Computed values

crystal & space group & system & method & result & experiment \\
\hline
CuAu-I-type GaSb$_{0.5}$As$_{0.5}$ & - & - & DFT-PBEsol & shear modulus (VRH average) 35.20 GPa; E$_{Hill}$ 88.31 GPa; mixing energy relative to GaSb and GaAs in the F-43m structure 31.08 meV per atom; polycrystalline longitudinal sound velocity 4.425 km/s; v$_{t}$ (polycrystal) 2.540 km/s; Θ$_{D}$ (elastic) 285.1 K & - \\
ordered HfNiSi$_{0.75}$Ge$_{0.25}$ & P-43m, No. 215 & neutral Ge self-interstitial (Ge$_\text{i}$), 24-atom cell, from the pure elements & SevenNet-0 (machine-learned potential) & ΔE$_{f}$ 2.02 eV & - \\
NaAgN2O4 & Cm & - & DFT-PBE & cell length a 8.236 Å; lattice constant b 3.700 Å; lattice constant c 8.040 Å; β angle of the conventional unit cell 97.67 ° & - \\
ordered SnS$_{1.25}$Te$_{0.75}$ & Cm, No. 8 & - & DFT-PBEsol & Te–neighbour distance averaged over the 3 closest atoms 2.942 Å & - \\
(0001)-oriented beta-silicon nitride surface & - & 5.9 Å film & PBE0@PBE & theoretical band-gap energy 4.37 eV & bulk Si3N4 (amorphous): band gap = 5.0 eV (approximate value) \\
Ti$_{2}$ZrHf$_{3}$N$_{6}$ & P-1, No. 2 & - & BLYP & electronic DOS in a window of about ±0.4 eV centered on the Fermi energy 0.379 states/eV per atom & - \\
WIrO$_{5}$ & Pm, No. 6 & - & DFT-HSE06 & theoretical band-gap energy 0.00 eV & - \\
RuCo2 & C2/m & - & DFT-PBEsol & shortest interatomic distance 2.387 Å & - \\